Cd3(SH)S2Cl (Pm), (001) surface
functional: HSE06, as a correction to r2SCAN+rVV10
remark: from the mean of two unlike faces
ionisation energy (IE) of the most stable crystal face calculated with HSE06: 7.22 eV
electron affinity (EA) from the HSE06 hybrid functional: 4.47 eV

Bi₂GeS₄ (0001) (R-3m, #166)
functional: HSE06, as a correction to r2SCAN+rVV10
ionisation energy (IE) of the most stable crystal face calculated with HSE06: 6.09 eV
electron affinity (EA) from the HSE06 hybrid functional: 5.05 eV

Ag₂SiS₃ (11-1) (C2/m, #12)
functional: HSE06, as a correction to r2SCAN+rVV10
ionisation energy (IE) of the most stable crystal face calculated with HSE06: 6.50 eV
electron affinity (EA) from the HSE06 hybrid functional: 4.03 eV

Ge₃Se₅F₂ (001) (I-4, #82)
functional: HSE06, as a correction to r2SCAN+rVV10
ionisation energy (IE) of the most stable crystal face calculated with HSE06: 7.70 eV
electron affinity (EA) from the HSE06 hybrid functional: 5.33 eV